Simulation summary

1. Zr2Te5S [Pm]: HSE06+D3(BJ) (remark: doubtful: it includes the strain energy of another functional's geometry) energy of mixing from ZrS3 and ZrTe3 in the P21/m structure 28.73 meV/atom